CHCHCHCHCCH + O → CHCCHCHCCH + OH reaction with all species adsorbed on W(110) by r2SCAN+rVV10//rev-vdW-DF2 (remark: not checked against measurements) -> ΔE_rxn (species adsorbed separately) 0.17 eV
surface reaction Ni(C₂H₅)Cl_ads + H_ads → NiCl_ads + C₂H₆_ads on Al-terminated Ni₂Al₃(101̄1) by rev-vdW-DF2 (remark: this method puts whole depositions too far uphill) -> ΔE_rxn (species adsorbed separately) 0.08 eV
SiH₃Cl* → SiH₂Cl* + H* on the Si-terminated NiSi₂(111) surface with 1.7 PF₃/nm² preadsorbed, 1.15 nm² surface supercell by optB88-vdW//rev-vdW-DF2 (remark: not checked against measurements; an adsorbed state may be short-lived) -> ΔE_rxn (species adsorbed separately) -0.84 eV
cleavage of hydrogen from surface-bound C₂H₅, with C₂H₄ and H both staying adsorbed, on Mo₅Si₃(110) terminated by silicon by optB88-vdW//rev-vdW-DF2 (remark: not checked against measurements) -> ΔE_rxn (species adsorbed separately) -0.32 eV
the reaction CH2C* → CHC* + H* on Ir(100) by rev-vdW-DF2 (remark: not checked against measurements) -> ΔE_rxn (species adsorbed separately) -0.34 eV
reaction Hf(MeCp)N* → HfN* + (MeCp)* on Hf/N-terminated HfN(100) by optB88-vdW//rev-vdW-DF2 (remark: this method puts whole depositions too far uphill) -> ΔE_rxn (species adsorbed separately) 0.53 eV
Co(CH₂CHCH₂)(ads) → Co(ads) + CH₂CHCH₂(ads) on CoSi₂(110) with mixed Co/Si termination by optB88-vdW//rev-vdW-DF2 (remark: this method puts whole depositions too far uphill) -> ΔE_rxn (species adsorbed separately) -0.37 eV
elementary step HCOOH* → HCOO* + H* on N(CH₃)₂-covered Mo(321) with 3.6 preadsorbed N(CH₃)₂ per nm², 1.11 nm² surface supercell by r2SCAN+rVV10//rev-vdW-DF2 (remark: not checked against measurements) -> ΔE_rxn (species adsorbed separately) -1.59 eV
adsorbate-free Ta(110), reaction Cl* + SiH3* → SiH3Cl (ligand's removal by a reducing agent's fragment; following SiH3Cl → SiH3* + Cl*; the grafted Si is bonded to four Ta of the surface), surface cell area 1.23 nm² by RPBE//r2SCAN+rVV10 (remark: not checked against measurements) -> ΔE to the non-interacting products (reaction energy) 2.73 eV
surface reaction SiH₂N(CH₃)₂(a) → N(CH₃)₂(a) + SiH₂(a) on NiSi(010) terminated by both Ni and Si atoms (cell with b < a < c) by r2SCAN+rVV10//rev-vdW-DF2 (remark: not checked against measurements) -> ΔE_rxn (species adsorbed separately) -0.22 eV
reaction C2H6* → 2 CH3* on Al/Cu-terminated θ-CuAl2(101) by rev-vdW-DF2 (remark: not checked against measurements) -> ΔE_rxn (species adsorbed separately) 0.03 eV
amorphous Si₃N₄ substrate covered with NH₂ at 4.3 per nm² and NH at 4.3 per nm², etch step (*N)SiF3 + HCl(g) → *NH + SiClF3(g) (HCl breaking the last Si-N back bond; once the site has reacted with 2 HF; the site also has a dative bond to *NH2), scission of the 1.73 Å bond at five-coordinate Si, initially bound to F (1.61, 1.61, 1.63 Å) and N (1.73, 2.15 Å), 1.16 nm² cell by HSE06-D3(BJ)//r2SCAN+rVV10 (remark: not checked against measurements; its edge-sharing tetrahedra may be unusually reactive; one patch of a glass that a learned potential made; one site of one small amorphous model; the surface is metastable, as it has a lower form) -> reaction energy ΔEr (free reactants → free products) 0.14 eV
Si₂H₆(ads) → SiH₃SiH₂(ads) + H(ads) on tetragonal WSi₂(112) (Si termination, Si precoverage 14.5 nm⁻²), 1.24 nm² surface supercell by r2SCAN+rVV10//rev-vdW-DF2 (remark: not checked against measurements; the surface itself rearranges; the layer rearranges into a lower form than its reference; an adsorbed state may be short-lived; the search may have missed a lower arrangement of the layer) -> ΔE_rxn (species adsorbed separately) -1.36 eV
CH₃C* dissociation into CH₃* and C* on Mo/Si-terminated t-MoSi₂(110) by r2SCAN+rVV10//rev-vdW-DF2 (remark: not checked against measurements) -> ΔE_rxn (species adsorbed separately) 0.83 eV
H-terminated AlN(0001), reaction Ga(C2H5)3(g) + H* → Ga(C2H5)2* + C2H6(g) (exchange with a surface group; the molecule's C atom bonds to the surface group's H atom, and the rest of the molecule stays on the surface) at a surface Al atom, θ(H) = 3/4, in-plane cell area 1.00 nm² by ωB97M-V//r2SCAN+rVV10 (remark: not checked against measurements; other bonds change too) -> net reaction energy including product desorption, from separated reactants to separated products -2.46 eV, reaction energy from separated reactants to adsorbed products, before desorption -3.15 eV, product desorption energy 0.69 eV
bare Ru(0001), reaction F* + SiMe3* → SiMe3F (ligand's removal by a reducing agent's fragment; following SiMe3F → SiMe3* + F*; the grafted Si is bonded to three Ru of the surface), 1.01 nm² cell by r2SCAN+rVV10 (remark: not checked against measurements) -> ΔE to the non-interacting products (reaction energy) 0.64 eV
c-[C(CHO)CHCHCHCH]* + O* → c-[C(CO)CHCHCHCH]* + OH* on Rh(100) by optB88-vdW//rev-vdW-DF2 (remark: not checked against measurements) -> ΔE_rxn (species adsorbed separately) 0.03 eV
bare Pt(111), reaction F* + SiMe3* → SiMe3F (ligand's removal by a reducing agent's fragment; following SiMe3F → SiMe3* + F*; the grafted Si is bonded to one Pt of the surface), 1.07 nm² cell by r2SCAN+rVV10 (remark: not checked against measurements; its electronic state is in doubt) -> ΔE to the non-interacting products (reaction energy) -0.25 eV, reaction energy to the adsorbed products, before desorption -0.84 eV, product desorption energy 0.60 eV
α-cristobalite SiO2(101) with 4.9 NH2 per nm², etch step (*O)3SiF + HCl(g) → (*O)2SiClF + *OH (HCl breaking the Si-O back bond), 1.63 nm² cell by rev-vdW-DF2//r2SCAN+rVV10 (remark: not checked against measurements; the surface is metastable, as it has a lower form) -> reaction energy from separated reactants to product 0.67 eV, net energy change from non-interacting reactants to product at the preferred site among those tested 0.09 eV
formation of cyclo[C(CH₃)(NCH₃)N(CH₃)Si]* and H* from cyclo[C(CH₃)(NCH₃)N(CH₃)SiH]* on the Co(0001) facet by rev-vdW-DF2 (remark: not checked against measurements) -> ΔE_rxn (species adsorbed separately) -0.40 eV
clean monoclinic ZrO₂(001) surface, etch step SF4(g) → 2 F (each on 2 Zr) + SF2 (on 1 O), with the surface's Zr-O parted (SF4 breaking its S-F bond), surface unit cell of 1.07 nm² by ωB97M-V//r2SCAN+rVV10 (remark: not checked against measurements; the surface is metastable, as it has a lower form) -> reaction energy from the separated reactants to the product -5.33 eV
breakup of surface-bound CH₃CCHCCH into an adsorbed CH₂CCHCCH fragment and one hydrogen adatom on the scandium/silicon-terminated (010) face of ScSi (c the shortest axis, b the longest) by optB88-vdW//rev-vdW-DF2 (remark: not checked against measurements) -> ΔE_rxn (species adsorbed separately) 0.10 eV
reaction Zr(CH3O)(MeCp)2* → Zr(MeCp)2* + CH3O* on Si-terminated ZrSi2(021) (axes c < a < b) by optB88-vdW//rev-vdW-DF2 (remark: this method puts whole depositions too far uphill) -> ΔE_rxn (species adsorbed separately) -0.52 eV
Si(100)-(2×1), with one H on each dimer atom, etch step I(g) → I (on its neighbour Si and a further Si), with the surface's Si-Si parted (the first reaction of I• near the Si-Si back bond of (*Si)2(*SiH)SiI), 1.18 nm² cell by rev-vdW-DF2//r2SCAN+rVV10 (remark: not checked against measurements; without the halogen atom's spin-orbit coupling) -> reaction energy from the separated reactants to the product -0.55 eV
reaction Ru(EtCp)2* → Ru(EtCp)* + (EtCp)* on Al/Ru-terminated RuAl(110) by r2SCAN+rVV10//rev-vdW-DF2 (remark: this method puts whole depositions too far uphill; the slab's lower magnetic state isn't used) -> ΔE_rxn (species adsorbed separately) -2.02 eV
amorphous Al3O3N, reaction Al-N + HCl → Al-Cl + H-N of one molecule with one Al-N bond, mean over 3 typical bonds by PBE0-D3(BJ) on r2SCAN+rVV10 geometries (remark: the same calculation in r2SCAN+rVV10 missed its lab check on reaction energies; a learned potential made the glass; the search is unsure in glasses with a metal; many such bonds gave no path; at some sites the attacked bond doesn't fully break; at some sites it includes a lasting rearrangement of the glass) -> product-state energy with the free molecule plus empty glass as the zero of energy (negative = more stable) 1.71 eV
CHCHCCH(ads) → C₂H₂(ads) + CHC(ads) on NiAl(100) with Al termination by RPBE//rev-vdW-DF2 (remark: not checked against measurements) -> ΔE_rxn (species adsorbed separately) 0.27 eV
reaction Al(CH3CH(CH2)CH3)3Cl* + Cu* → Al(CH3CH(CH2)CH3)2Cl* + Cu(CH3CH(CH2)CH3)* on Al/Cu-terminated η2-CuAl(001) (axes b < c < a) by rev-vdW-DF2 (remark: this method puts whole depositions too far uphill) -> ΔE_rxn (species adsorbed separately) -0.87 eV
the reaction SiH4* + F* → SiH3* + HF* on Si-terminated PtSi(011) (axes b < a < c) precovered with 5.1 F per nm², 1.58 nm² cell by RPBE//rev-vdW-DF2 (remark: not checked against measurements; it may split as it lands; the surface itself rearranges) -> ΔE_rxn (species adsorbed separately) 0.45 eV
(100)-(2×1) Si₀.₅Ge₀.₅ with one F on each dimer atom, etch step H(g) → H (on its neighbour Si), with the surface's Ge-Si parted (the first reaction of H• near the Ge-Si dimer bond of (*Si)2(*SiF)GeF), near the site: one Si atom starts bonded to F at 1.59, Ge at 2.38, Ge at 2.39, Ge at 2.46 Å, 1.22 nm² cell by RPBE//r2SCAN+rVV10 (remark: not checked against measurements; its electronic state is in doubt; one random arrangement of the alloy) -> reaction energy from the separated reactants to the product -1.25 eV
reaction SiH3CH3* → CH3* + SiH3* on Ni-terminated δ-Ni2Si(100) (axes b < a < c) precovered with 2.9 CH2CHCH2 per nm², 1.05 nm² surface supercell by RPBE//rev-vdW-DF2 (remark: not checked against measurements; the layer rearranges into a higher form than its reference, and a lower one may exist) -> ΔE_rxn (species adsorbed separately) 0.63 eV
AlH₂(CH₃)* splitting into AlH₂* and CH₃* on the (110) facet of D0₂₃-ZrAl₃, Al-terminated by RPBE//rev-vdW-DF2 (remark: this method puts whole depositions too far uphill) -> ΔE_rxn (species adsorbed separately) 0.56 eV